We ran r2SCAN+rVV10 on Fm-3m CsF(100) on Fd-3m Si(100) and found that its shortest interfacial contact distance is 1.70 angstrom and its interfacial dipole shift is -2.32 eV.
When the (116) MoNb2 surface (I4/mmm, #139) is calculated with r2SCAN meta-GGA, the work function is 3.76 eV.
When GaNO2Zn2 (Cmc21, #36) (partner: Ag(111), face: (1 1 0)) is calculated with r2SCAN meta-GGA, the work of adhesion at the interface with Ag(111) calculated with the r2SCAN functional is 0.76 J/m2 and the ratio of work of adhesion to work of cohesion for the interface with Ag(111) (DFT-r2SCAN) is 0.42.
When MoO3 (100) [Pnma]/CsO (011) [Immm] is calculated with r2SCAN+rVV10 with HSE06 band edges, the band offset VBM(MoO3) − VBM(CsO) is -2.44 eV and the band offset CBM(MoO3) − CBM(CsO) is -2.47 eV.
We ran r2SCAN+rVV10 with HSE06 band edges on the ZrSiTe/single-layer antimonene contact (remark: this method failed a lab check: a barrier's change between two contacts, against spectra) and found that its electron injection barrier is 1.42 eV and its hole injection barrier is 0.0479 eV.
When Pb2ZrTiO6 (110) [I4mm] [perovskite (100)] on a CaMg2Bi2 (0001) [P-3m1] substrate is calculated with r2SCAN+rVV10, the work of interfacial separation is 1.31 J/m2, the shortest interfacial contact distance is 2.03 angstrom and the interfacial dipole shift is -0.866 eV.
When Ca4P2O (110) [I4/mmm]/GaAs (100) [F-43m] is calculated with r2SCAN+rVV10 with HSE06 band edges, the band offset VBM(Ca4P2O) − VBM(GaAs) is -0.572 eV and the band offset CBM(Ca4P2O) − CBM(GaAs) is 0.158 eV.
We ran r2SCAN+rVV10 on AuZn (111) [Pm-3m] on a BaMg2As2 (0001) [P-3m1] substrate (remark: this method failed a lab check: work of separation) and found that its work of interfacial separation is 1.79 J/m2.
When PtSe2 (0001) [P-3m1] on an Au (110) [Fm-3m] substrate, lattice match 3 is calculated with r2SCAN+rVV10, the work of interfacial separation is 1.03 J/m2, the shortest interfacial contact distance is 2.50 angstrom and the ΔΦ (PtSe2 relative to Au) is -0.135 eV.
We ran r2SCAN+rVV10 with HSE06 band edges on an Au (100) [Fm-3m]/MgSe (100) [Fm-3m] Schottky contact (remark: this method failed a lab check: a barrier's change between two metals on one substrate) and found that its electron injection barrier is 0.936 eV and its hole injection barrier is 1.60 eV.
We ran r2SCAN meta-GGA on C38-type manganese aluminum germanide and found that its density ρ is 5.76 g/cc, its energy relative to competing phases is 20 meV/atom, its cohesive energy Ec is 3.76 eV per atom and its DOS at EF is 0.31 per eV per atom. Measurements on it find a density of 5.65 g/cm³ (tetragonal).
We ran r2SCAN+rVV10 on P-6m2 TaN(11-20) on R-3c Fe2O3(0001) (remark: this method failed a lab check: work of separation) and found that its work of interfacial separation is 3.99 J/m2.